Calculated properties

With r2SCAN ΔSCF on r2SCAN+rVV10 geometries, we obtain for a Mo atom (in C4MoO4; bonded to 4 C, and to 2 Ti of the surface) of reacted Mo(CO)6 (split into C4MoO4 (on Ti), C (on Ti), O (on Ti) and CO (on Ti)) on bare Ti(0001) (coverage 0.84 per nm²) (remark: its lab check passed, but had no case like this; its calibration, in a metal, may not carry over; other products may be lower; less sure for a transition metal in a compound) a core-level Mo 3d5/2 binding energy (from the Fermi level, calibrated to one measured line) of 227.83 eV.
With r²SCAN, we obtain for Y on La's site next to interstitial O in hexagonal La2O3 (P-3m1) (charge +2, on the O site with 4 La at 2.37 to 2.45 Å) (remark: such values missed their lab check, which had only other elements) an initial-state La 3d binding-energy shift from the perfect crystal (one atom 3.0 Å from the defect's centre) of 0.27 eV, an initial-state La 3d binding-energy shift from the perfect crystal (one atom 3.2 Å from the defect's centre, the lower in value of 2 sorts there) of 0.21 eV, an initial-state La 3d binding-energy shift from the perfect crystal (one atom 3.2 Å from the defect's centre, the higher in value of 2 sorts there) of 0.27 eV and an initial-state La 3d binding-energy shift from the perfect crystal (one atom 3.7 Å from the defect's centre) of 0.14 eV.
Calculations on gaseous BH(iPr)2 (name: diisopropylborane) with CCSD(T)//ωB97X-D3(BJ) yield a vertical ionization energy of 10.06 eV and an adiabatic ionization energy of 9.14 eV.
Calculations on the reaction H2O2* → 2 OH* on Ir(111) precovered with 1.9 (Cp) per nm² (1.61 nm² cell) with RPBE//rev-vdW-DF2 (remark: the layer has a lower arrangement that the search missed; the clean surface's cell may differ in width; the top lies below the separated reactants or products) yield an energy of the transition state less that on the clean surface, both relative to the gas of -0.04 eV.
With r2SCAN ΔSCF on HSE06 geometries, we obtain for a Si atom (bonded to 2 O at 1.70 to 1.72 Å and 2 Si at 2.34 to 2.36 Å; 4.4 Å from the defect's centre; 0.6 Å into the Si from the interface) at interstitial H (charge +1; 1.5 Å into the amorphous Al2O3 from the interface) in a stack of Al2O3 film on the Si(001) substrate (remark: atoms' shifts narrowly missed their lab check; one small model of the interface; the frozen core made Si's shifts 12% too large in test molecules) a core-level Si 2p binding-energy shift (relative to the same atom without the defect) of 0.27 eV.
With rev-vdW-DF2, we obtain for the band of the O-H stretch of OH bonded to Hf and Si (one mode per cell) at the reacting site before the step O-Hf(NEtMe)(OH)2* + H2O → O-Hf(OH)3* + HNEtMe (earlier: Hf(NEtMe)4 binds at O-H and loses NEtMe as HNEtMe, then H2O replaces the grafted group's NEtMe with OH, releasing HNEtMe (twice)) on α-cristobalite SiO2(101) with 4.9 single silanols per nm² (1.6 nm² cell) (remark: such values missed their lab check in r2SCAN+rVV10) a harmonic wavenumber of 3593 cm-1.
Calculations on Hf on Ge's site next to Si on Ge's site in α-quartz GeO2 (P3121) (charge +1, spin 1/2, about C1 symmetry, nucleus: O with 1 Si at 1.61 Å and 1 Ge at 1.76 Å, 2.57 Å from the atom with the most spin) with HSE (remark: HSE06, which gave the structure, may spread the hole too far) yield an isotropic ¹⁷O hyperfine coupling a of -2.06 MHz, an axial ¹⁷O hyperfine coupling b (A∥ = a + 2b) of -5.92 MHz, a quadrupole coupling eQVzz/h of ¹⁷O of -5.86 MHz, a field-gradient asymmetry η of 0.30, a net spin on the atom (in its Voronoi cell) of 0.032 electrons and a net s spin on the atom (in its PAW sphere) of 0.001 electrons.
With RPBE//rev-vdW-DF2, we obtain for AlH3–N(CH3)3 bond cleavage in adsorbed AlH3(N(CH3)3) on Mo(110) precovered by 8.0 Cl/nm², giving AlH3* + N(CH3)3* (lateral cell area: 1.12 nm²) (remark: the barrier may be too high, as the path starts above the reactants' lowest state; the layer rearranges into a higher form than its reference, and a lower one may exist; only an estimate, as no saddle converged) an energy of the transition state relative to the gas-phase reactant of 1.24 eV.
With rev-vdW-DF2, we obtain for the band of the antisymmetric N-C stretch of CH3 bonded to N (2 modes per cell) at the reacting site after the step Si-H* + HfCp(NMe2)3 → Si-Hf(C5H5)(NMe2)2* + HNMe2 on Si(100)-(2×1):H with one H bonded to each Si of every dimer (A_cell = 1.2 nm²) (remark: the product may have lower forms) a mean length of the stretching bonds of 1.453 Å.
Calculations on a Ga atom (with a share of the trapped electrons; neighbours O at 1.86, 1.91 and 1.91 Å; nearest metal Zn at 2.57 Å; 1.55 Å from the defect) at an O vacancy (charge 0; the missing O was bonded to 1 Ga and 2 Zn; nearest metals Ga at 1.5 Å, Zn at 1.6 Å, Zn at 1.7 Å, Zn at 3.5 Å and Zn at 3.6 Å) in a-GaZnO (Ga:Zn = 1:1) with r2SCAN ΔSCF (remark: not checked against measurements; a learned potential made the glass) yield a core-level Ga 2p binding-energy shift (relative to its element's mean in the defect-free film) of -0.15 eV.
With HSE06 on r2SCAN geometries, we obtain for an In atom (bonded to 5 O; 3.41 Å from the defect) at interstitial H (charge +1; as a hydroxyl; nearest metals In at 2.6 Å, In at 2.6 Å, In at 2.6 Å, In at 2.7 Å and In at 2.8 Å) in am-In2O3 (remark: such values missed their lab check, which had only other elements; a learned potential made the glass) a quadrupole coupling C_Q of ¹¹⁵In of 96 MHz.
Calculations on the reaction Si-O + HCl → Si-Cl + H-O of one molecule with one Si-O bond in Hf2Si2O5N2 in non-crystalline form (at one 1.7 Å bond picked as typical, with the attacked Si bonded to 3 O and 1 N, and the leaving O to 2 Si and 1 Hf at angles of 121° and 127° to the bond, before the molecule comes) with r2SCAN+rVV10 (remark: a learned potential made the glass) yield a Bader charge of the attacked Si of 3.20 e and a Bader charge of the leaving O of -1.63 e.
With HSE06 on r2SCAN+rVV10 geometries, we obtain for wurtzite GaN co-doped with Mg (8.33% of cation sites) and Hf (8.33% of cation sites) ((0001) film, biaxial strain ε = 0%, one Ga40Mg4Hf4N48 quasirandom cell, lowest-lying unconstrained +P to −P path found, 48 f.u.) a calculated band gap (at the transition state) of 2.9 eV.
Calculations on the reaction AlH(acac)* → AlH* + acac* on Al/Ru-terminated RuAl(110) (acac: acetylacetonate) with r2SCAN+rVV10//rev-vdW-DF2 (remark: this method puts whole depositions too far uphill; the slab's lower magnetic state isn't used) yield a reaction energy (each species adsorbed separately) of 0.92 eV.
With r2SCAN+rVV10 on r2SCAN geometries, we obtain for one impact of a neutral 25 eV Kr atom on unsupported monolayer graphene (θ = 0°, trajectory passing 1.10 Å from one outermost C and 1.11 Å from a second outermost C, substrate at 0 K, snapshot at the projectile's peak force) (remark: not checked against measurements; one trajectory, not a mean) a potential energy (relative to the slab at rest and the projectile far away) of 11.28 eV.
With r²SCAN, we obtain for an O atom (bonded to 3 In; 3.71 Å from the defect) at interstitial H (charge -1; as a hydroxyl; nearest metals In at 2.3 Å, Zn at 2.4 Å, In at 2.5 Å, In at 2.7 Å and In at 2.9 Å) in amorphous mixed oxide of indium, gallium and zinc in the atomic proportions 10:1:1 (remark: such values missed their lab check; a learned potential made the glass; it may ionize in a larger cell; metals trap two of the electrons, and in HSE06 such forms are almost never as stable as charge +1; includes a lasting rearrangement of the glass) a quadrupole coupling C_Q of ¹⁷O of 4.55 MHz and a field-gradient asymmetry η of 0.68.
With PBEsol on rescaled r2SCAN geometries, we obtain for an extra Ar atom in amorphous Ti35Si22N43 (in one cell, at the most stable site, with nearby atoms Ti 2.62, N 2.65, Si 2.72, N 2.75, N 2.77, Ti 2.99, Ti 3.00, N 3.01, Ti 3.10, Ti 3.26 Å away, without zero-point energy) (remark: not checked against measurements; a most stable site has a host atom moved to another place, and a lower one may have been missed; a learned potential made the glass) a solution energy at the most stable site (per atom, from Ar gas) of 2.82 eV.
Calculations on an ordered alloy with Ti on 1 of 16 Ge sites in Ge (Fd-3m) (neutral Ge15Ti cell of symmetry F-43m, in shear on (111) along [11-2], other stresses relaxed) with r²SCAN yield a strain normal to the plane (at 1.4% shear strain) of 0.0 %, a strain normal to the plane (at 3.5% shear strain) of 0.0 %, a strain normal to the plane (at 7% shear strain) of 0.0 %, a strain normal to the plane (at 10.5% shear strain) of 0.1 %, a strain normal to the plane (at 14% shear strain) of 0.2 % and a strain normal to the plane (at 17.5% shear strain) of 0.2 %.
Calculations on Ru(CO)5 on O-precovered Ru(0001) (5.0 O/nm²) (lateral cell area: 1.59 nm²) with rev-vdW-DF2 (remark: this method missed its lab check on clean surfaces; a ligand is bound by another atom than usual; an adsorbed state may be short-lived) yield an adsorption energy (negative if bound) of -3.67 eV.
Calculations on a N-site vacancy defect within a 180° ferroelectric domain wall lying in the (11-20) plane of wurtzite GaN (armchair inversion domain boundary, charge state +1, one defect per 114 Å² of wall area) with LDA on r2SCAN+rVV10 geometries (remark: not checked against measurements; uncorrected for its images' field, which can attract the wall) yield a binding energy to the wall (positive if they attract) of 0.300 eV and a size of its energy difference between the two domains of 0.000 eV.
Calculations on the 16 O atoms (those within 4 Å of the defect) at an O vacancy holding two H (charge 0; as two H on metals; the missing O was bonded to 2 In and 2 Ga; nearest metals Ga at 2.2 Å, In at 2.3 Å, In at 2.4 Å, Ga at 2.5 Å and In at 3.4 Å) in amorphous mixed oxide of indium, gallium and zinc in the atomic proportions 2:3:1 with r²SCAN (remark: not checked against measurements; a learned potential made the glass) yield a mean initial-state O 1s binding-energy shift (relative to the same atoms without the defect) of -0.06 eV.
With rev-vdW-DF2//r2SCAN+rVV10, we obtain for the ligand transfer F* + SiCl2(CH3)2 → Cl* + SiFCl(CH3)2, which hands Cl to a top Al atom (originally bonded to 5 F) on α-AlF3(11-20) (A = 1.39 nm² per surface cell) (remark: r2SCAN+rVV10 missed its lab check on barriers; a more strongly bound state lies off this path) an overall barrier (largest rise from any state to a later one, desorption included) of 0.80 eV.
Calculations on (Ca, Ti) co-doped layered hexagonal Al0.67Sc0.33N with 4.17% Ca and 4.17% Ti on the cation sites, layers held flat (σ = 0, single SQS configuration, Al28Sc16Ti2Ca2N48) with HSE06 on r2SCAN+rVV10 geometries (remark: not checked against measurements) yield a highest filled level relative to the wurtzite phase's (aligned at the anions) of 1.01 eV and a lowest empty level relative to the wurtzite phase's (aligned at the anions) of -0.49 eV.
With harmonic transition-state theory on optB88-vdW//rev-vdW-DF2, we obtain for the reaction Ni(CH2CHCH2)* → Ni* + CH2CHCH2* on Al-terminated NiAl(100) (remark: the same calculation in rev-vdW-DF2 missed its lab check on barriers) a log10 of the forward rate constant in s⁻¹ (200 °C) of 5.8, a log10 of the forward rate constant in s⁻¹ (300 °C) of 7.1, a log10 of the forward rate constant in s⁻¹ (400 °C) of 7.9 and a log10 of the backward rate constant in s⁻¹ (300 °C, per site at unit coverages) of 5.1.
Calculations on a substitutional Zn impurity at the Y site in C-type O3Y2 (charge 0, spin 1/2, on the Y site with 6 O at a mean 2.28 Å, about C1 symmetry, nucleus: Y with 6 O at 2.23 to 2.37 Å, 2.37 Å from the atom with the most spin) with r2SCAN on HSE06 geometries (remark: a lower, rearranged state exists; the isotropic part lacks core polarization) yield an isotropic ⁸⁹Y hyperfine coupling a of 5.36 MHz and an axial ⁸⁹Y hyperfine coupling b (A∥ = a + 2b) of 0.21 MHz.
Calculations on V_O with NH added, near the amorphous Al2O3/amorphous SiO2 interface (z = 1.2 Å into amorphous Al2O3, with z = 0 at interface 1) with HSE (remark: one site in one model; a nearby site is lower; a lower state of another sort isn't counted; includes a wider rearrangement of the stack; a lower structure may be missing; not checked against measurements) yield a binding energy (positive if bound) relative to a free NH radical (Fermi level at mid-gap of amorphous Al2O3) of 4.95 eV.
With HISS, we obtain for a Si dangling bond (backed by two Si and one Ge) with added O near the interface of SiO2 on Si0.5Ge0.5(001) strained to Si (0.8 Å from interface 2 on the Si0.5Ge0.5 side) (remark: one site in one model; shallow levels aren't counted; a lower structure may be missing; the passivant also bonds to other atoms) a stable charge across the gap of Si0.5Ge0.5 of -1 e.
Calculations on the reaction AlH(iPr-amd)* → AlH* + iPr-amd* on Al/Cu-terminated θ-CuAl2(101) (iPr-amd: N,N'-diisopropylacetamidinate) with harmonic transition-state theory on optB88-vdW//rev-vdW-DF2 (remark: the same calculation in rev-vdW-DF2 missed its lab check on barriers) yield a log10 of the forward rate constant in s⁻¹ (200 °C) of 3.4, a log10 of the forward rate constant in s⁻¹ (300 °C) of 4.9, a log10 of the forward rate constant in s⁻¹ (400 °C) of 5.9 and a log10 of the backward rate constant in s⁻¹ (300 °C, per site at unit coverages) of 8.8.
With ωB97M-V with measured sublimation enthalpies, we obtain for the reaction Ni(iPr-dad)2(g) + 9 HCHO(g) → Ni(s) + 7 CH3CCH(g) + 4 HCN(g) + 9 H2O(g) (iPr-dad: 1,4-diisopropyl-1,4-diazabutadiene) (remark: this method missed its lab check) a reaction enthalpy at 298 K of 6.95 eV.
With PBE0-D3(BJ)/SMD//B3LYP-D4, we obtain for the aqueous acid hydrolysis with H3O⁺ of the Sn–O bond of SnF3–OSi(OH)3 (cluster model of Sn silicate) (3 additional explicit water molecules, 1 M etchant, hydrolysis) (remark: this method missed its lab check; includes the metal's uptake of water; the metal may hold too few waters; forms with a further bridge, which can be much lower, were left out) a Gibbs energy of the reactant complex relative to the separated reactants (25 °C) of -77.1 kJ/mol, a Gibbs energy of the transition state relative to the separated reactants (Sn-O breaks, 25 °C) of -18.7 kJ/mol and a Gibbs energy of the product complex relative to the separated reactants (25 °C) of -71.1 kJ/mol.
Calculations on an O atom (neighbours In at 2.08 Å (which has 5 O), In at 2.15 Å (5 O), In at 2.15 Å (5 O), In at 2.42 Å (6 O)) in amorphous In-Ga oxide (In:Ga = 2:1) (defect-free, quenched sample 1, 1 eV broadening, energy scale calibrated to ZnO's measured peak) with r2SCAN with half a core hole (remark: such values missed their lab check; a learned potential made the glass) yield an onset of the O K-edge absorption (where the cross-section reaches 0.25 Mb) of 531.62 eV, a centroid of the O K-edge absorption (over 528 to 548 eV) of 538.37 eV, a peak energy of the O K-edge absorption (1st of 2 peaks) of 533.7 eV and a peak energy of the O K-edge absorption (2nd of 2 peaks) of 538.3 eV.
Calculations on SiCl4 on the Si-terminated (112) surface of tetragonal WSi2 bearing 9.6 CO species per nm² (lateral cell area: 1.24 nm²) with r2SCAN+rVV10//rev-vdW-DF2 (remark: the same calculation in rev-vdW-DF2 missed its lab check on clean surfaces; the surface itself rearranges; the layer rearranges into a lower form than its reference; the layer has a lower arrangement that the search missed; the search may have missed a lower arrangement of the layer; may include a further rebuilding of the surface; the layer is metastable) yield an adsorption energy (negative if bound) of -0.48 eV and a change in adsorption energy from the clean surface (positive if weaker) of -0.05 eV.